Calculated properties

formula & symmetry & system & functional & remark & result \\
\hline
NaAlP2Se6 & - & neutral Al vacancy in a sheet, 40-atom cell & PBEsol & - & net spin moment of the cell 1 μB; largest spin moment on one atom 0.086 μB \\
Cs2IrPdO6 & P-3m1 & neutral H interstitial, 30-atom cell & vdW-DF-C09 & not the ground state & net spin moment of the cell 7.998 μB; largest spin moment on one atom 1.260 μB \\
vanadium(IV) carbide & P$\bar{6}$m2, no. 187 & - & optB88-vdW & - & density of states within about 0.4 eV of the Fermi level 0.773 states/eV per atom; spin polarisation near the Fermi level -1.50 %; largest spin moment on one atom 0.540 μB \\
Ni$_4$Au$_2$Cu$_2$Ag intermetallic & Cm, no. 8 & - & HSE06 & - & density of states within about 0.4 eV of the Fermi level 0.255 states/eV per atom; spin polarisation near the Fermi level -14.06 %; largest spin moment on one atom 0.970 μB \\
Ga$_3$SiCP$_2$N & Pm, no. 6 & - & PET-OMat-S (machine-learned potential) & - & shear modulus (Hill average) 70.87 GPa; Young's modulus (Hill average) 176.1 GPa; highest zone-centre vibration of the computed cell 609.9 cm⁻¹; energy of mixing from Ga3SiCN3 and Ga3SiCP3 in the Pm structure 80.65 meV/atom; Poisson's ratio (Hill average) 0.242; Vickers hardness (empirical estimate) 10.70 GPa \\
scandium molybdenum carbide (ScMoC$_2$) & P6$_3$/mmc, no. 194 & - & PET-MAD-S 1.6 (machine-learned potential) & - & shear modulus (Hill average) 146.8 GPa; Young's modulus (Hill average) 367.2 GPa; elastic constant C11 437.8 GPa; elastic constant C12 168.3 GPa; elastic constant C13 145.9 GPa; elastic constant C33 415.2 GPa \\
dicopper telluride & C2/m, no. 12 & neutral Cu monovacancy (VCu) (11-fold site), 24-atom simulation cell & r²SCAN+D3(BJ)+SOC & - & density of states within about 0.4 eV of the Fermi level 0.255 states/eV per atom \\
Zr$_2$VCo$_3$ intermetallic & P6$_3$/mmc, no. 194 & (10$\bar{1}$0) slab, 13.0 Å thick & HSEsol & - & calculated band gap 0.00 eV \\
TaIrCo intermetallic & P6$_3$/mmc, no. 194 & (10$\bar{1}$0) slab, 3.7 Å thick & PBEsol & - & calculated band gap 0.00 eV \\
ordered Ga$_{0.75}$Al$_{0.25}$N (11$\bar{2}$0) surface & R3m, no. 160 & 4.7 Å thick & HSEsol+SOC & - & electron affinity 3.70 eV \\
La$_2$Ni$_2$Zn intermetallic & Immm, no. 71 & - & PBEsol & - & density of states within about 0.2 eV of the Fermi level 0.827 states/eV per atom \\
SnZrSiGeO$_8$ & I$\bar{4}$m2, no. 119 & - & LDA & - & calculated band gap 3.11 eV \\
AlIn$_6$As$_2$Sb$_5$ & Cm, no. 8 & neutral In monovacancy (VIn) (site 4 of 6), 42-atom simulation cell & B3LYP & doubtful & net spin moment of the cell 0.500 μB; largest spin moment on one atom 0.401 μB \\
CdCu$_2$SiS$_4$ & I$\bar{4}$2m, no. 121 & - & PBEsol & - & elastic constant C13 70.99 GPa; elastic constant C33 104.7 GPa; elastic constant C44 41.24 GPa; Poisson's ratio (Hill average) 0.339; longitudinal speed of sound in a polycrystal 5.368 km/s; transverse speed of sound in a polycrystal 2.651 km/s \\
TiGeO4 & P21/c & (001) surface, 7.4 Å film & PBEsol+U & doubtful: it includes the strain energy of another functional's geometry & surface energy 1.46 J/m2 \\
sodium thallium oxide (NaTlO$_2$) & I4$_1$/amd, no. 141 & (101) slab, 8.5 Å thick & WC & - & ionization potential 4.60 eV \\
Hg$_2$Cd$_3$S$_2$Te$_3$ & R3m, no. 160 & - & PET-OMat-S (machine-learned potential) & - & bulk modulus 38 GPa \\
cesium thallium vanadium selenide (Cs$_2$TlVSe$_4$) & I$\bar{4}$2m, no. 121 & (100) slab, 4.2 Å thick & HISS & doubtful: it includes the strain energy of another functional's geometry & surface energy 0.19 J/m2 \\
NbCo$_6$Al$_5$ intermetallic & Cmmm, no. 65 & - & r²SCAN & - & calculated band gap 0.00 eV \\
Si3C2Ge & Pmn21 & neutral Si-on-Ge antisite, 24-atom cell & r²SCAN-L & - & density of states within about 0.4 eV of the Fermi level 0.115 states/eV per atom \\
CaNi$_2$Ga intermetallic & P6$_3$/mmc, no. 194 & (10$\bar{1}$0) slab, 3.5 Å thick & HISS & - & work function 3.13 eV \\
Ga6PAs2Sb3 & P1 & Sn substituting for Sb (site 3 of 3), 1 in 6 & MS1 & doubtful: it includes the strain energy of another functional's geometry & substitution energy 0.59 eV \\
gallium titanium oxide (Ga$_2$Ti$_2$O$_7$) & P2$_1$/c, no. 14 & - & MACE-MPA-0 (machine-learned potential) & - & volume 13.2 Å³/atom \\
SnAgFrCl$_4$F$_2$ & C2, no. 5 & - & PBEsol & - & hole mass (harmonic mean over directions) 3.067 m_e; shear modulus (Hill average) 4.05 GPa; Young's modulus (Hill average) 10.64 GPa; highest zone-centre vibration of the computed cell 518.1 cm⁻¹; Poisson's ratio (Hill average) 0.314; longitudinal speed of sound in a polycrystal 1.943 km/s \\